DFT-r2SCAN run on orthorhombic TmCrB4 (#55) (remark: 4f moments left out) finished: net magnetization = 0.00 μB/atom
DFT-r2SCAN run on monoclinic HfNb5C6 (#12) finished: net magnetization = 0.00 μB/atom
r2SCAN+rVV10 run on spinel magnesium thiochromite finished: net magnetization = 0.86 μB/atom
r2SCAN+rVV10 run on orthorhombic ordered HgSe0.75S0.25 (#31) finished: net magnetization = 0.00 μB/atom
DFT-r2SCAN run on tetragonal TmMn4Si2 (#136) (remark: 4f moments left out) finished: net magnetization = 0.00 μB/atom
DFT-r2SCAN run on MgCu4Sn-type LaMgNi4 (remark: the magnetic order is undecided) finished: net magnetization = 0.12 μB/atom
DFT-r2SCAN run on monoclinic CoSbAs (#14) finished: net magnetization = 0.00 μB/atom
r2SCAN+rVV10 run on KAlTe2 (I4/mcm) finished: net magnetization = 0.00 μB/atom
DFT-r2SCAN run on YGa3S6 (R-3) finished: net magnetization = 0.00 μB/atom
r2SCAN+U run on hexagonal KGe2V3O9 (#194) finished: net magnetization = 0.00 μB/atom
DFT-HSE06 run on columbite-type nickel(II) metavanadate finished: net magnetization = 0.22 μB/atom
DFT-r2SCAN run on BaMg2F6 (P4/mmm) finished: net magnetization = 0.00 μB/atom
r2SCAN+rVV10 run on orthorhombic ordered Mg0.5Hg0.5S (#31) finished: net magnetization = 0.00 μB/atom
DFT-r2SCAN run on tetragonal YNi2Ge2 (#139) finished: net magnetization = 0.00 μB/atom
DFT-r2SCAN run on orthorhombic Sr3Zr2O7 (#68) finished: net magnetization = 0.00 μB/atom
DFT-r2SCAN run on spinel sodium wolframate finished: net magnetization = 0.00 μB/atom